DFT results

- Fe6Co (R-3m), (0001) surface, 5.7 Å film: BEEF-vdW (remark: doubtful: it includes the strain energy of another functional's geometry) surface energy γ 2.7 J/m2
- VWMo2Si8 (vanadium tungsten molybdenum silicide) (Cmm2), (010) facet, 7.8-Å-thick slab: HSE06 (remark: doubtful: it includes the strain energy of another functional's geometry) surface energy γ 2.6 J/m2
- Mo-Ni compound MoNi2 (Cmcm), (001) facet, 4.2-Å-thick slab: r2SCAN surface energy γ 2.3 J/m2
- ordered MgS0.8Se0.2(100) (I4/mmm), 7.4-Å-thick slab: HSE06 surface energy γ 0.8 J/m2
- FePtNi2 (I4/mmm), (100) surface, 3.6 Å film: PBEsol surface energy γ 2.5 J/m2
- Sr-Pt-Au-Al compound SrPtAuAl5 (Imm2), (100) facet, 4.1-Å-thick slab: HSE06 (remark: doubtful: it includes the strain energy of another functional's geometry) surface energy γ 1.2 J/m2
- In4NP2As(010) (Cm), 8.0-Å-thick slab: r2SCAN surface energy γ 0.6 J/m2
- Sc-Rh-Au-Ag compound Sc4RhAu2Ag (R-3m), (11-20) facet, 11.8-Å-thick slab: PBEsol surface energy γ 1.3 J/m2
- Sr-Mg-Ag compound SrMgAg (P4/nmm), (100) facet, 6.8-Å-thick slab: PET-OMat-S (machine-learned potential) surface energy γ 0.5 J/m2
- YLuO3 (R3c), (11-20) surface, 8.5 Å film: PBEsol surface energy γ 1.3 J/m2
- Ag-Al compound Ag2Al7 (P-31m), (11-20) facet, 7.6-Å-thick slab: optB88-vdW (remark: doubtful: it includes the strain energy of another functional's geometry) surface energy γ 1.0 J/m2
- CaPbO3 (Pnma), (001) surface, 8.5 Å film: r2SCAN+rVV10 surface energy γ 1.3 J/m2
- Heusler ScPd2In(110) (Fm-3m), 9.2-Å-thick slab: HSE06 (remark: doubtful: it includes the strain energy of another functional's geometry) surface energy γ 1.2 J/m2
- ordered Hf0.5Ti0.5S2(100) (P2_1), 5.8-Å-thick slab: LDA (remark: doubtful: it includes the strain energy of another functional's geometry) surface energy γ 0.4 J/m2
- Zr-Rh-Ag compound Zr2Rh2Ag (P4/mbm), (100) facet, 7.5-Å-thick slab: r2SCAN surface energy γ 2.0 J/m2
- Co3Ni (Pmmn), (100) surface, 4.0 Å film: LDA (remark: doubtful: it includes the strain energy of another functional's geometry) surface energy γ 2.7 J/m2
- Ti-Mn-Fe compound Ti2MnFe (Fm-3m), (110) facet, 8.3-Å-thick slab: LDA (remark: doubtful: it includes the strain energy of another functional's geometry) surface energy γ 3.3 J/m2
- BaMnFeP2 (barium manganese iron phosphide) (I-4m2), (100) facet, 7.6-Å-thick slab: BEEF-vdW (remark: doubtful: it includes the strain energy of another functional's geometry) surface energy γ 1.1 J/m2
- ordered Hg0.75Zn0.25S(010) (Cm), 8.1-Å-thick slab: r2SCAN surface energy γ 0.3 J/m2
- fluorite-type PtSn2 (Fm-3m), (311) surface, 9.7 Å film: LDA (remark: doubtful: it includes the strain energy of another functional's geometry) surface energy γ 1.0 J/m2
- Nb-Pd-Al compound NbPd2Al3 (P4/mmm), (101) facet, 5.6-Å-thick slab: r2SCAN surface energy γ 1.8 J/m2
- ordered PbS0.5Se0.25Te0.25(10-10) (R-3m), 3.7-Å-thick slab: HSE06 surface energy γ 0.4 J/m2
- CaRhSiN(100) (P4/nmm), 5.8-Å-thick slab: PBEsol surface energy γ 1.6 J/m2
- LaIrAs2 (lanthanum iridium arsenide) (R-3m), (11-20) facet, 4.1-Å-thick slab: r2SCAN+SOC (remark: doubtful: it includes the strain energy of another functional's geometry) surface energy γ 1.0 J/m2